crystal  case  functional  remark  adsorption energy E_ads of the reactant (negative = exothermic) [eV]  final-state energy with the by-product desorbed, referenced to the isolated reactants [eV]  energy of reaction ΔE_r at the most favourable site studied (reactants and products both separated) [eV]  E(adsorbed products before desorption) − E(separated reactants) [eV]  gaseous product desorption energy [eV]
α-cristobalite SiO₂(101) at a hydroxyl coverage of 4.9 nm⁻² (one OH per silanol Si)  reaction In-O-H* + Zr(NMe2)4 → In-O-Zr(NMe2)3* + HNMe2 (next cycle's ligand exchange; following O-H* + InMe3 → O-InMe2* + CH4 and then O-InMe2* + H2O → O-InMe(OH)* + CH4 and then O-InMe(OH)* + H2O → O-In(OH)2* + CH4; the grafted In is bonded to one O and one OH of the surface), 1.63 nm² cell  r2SCAN+rVV10  not checked against measurements; the starting surface has a lower form  -2.35  -1.51  -1.79  -2.98  1.46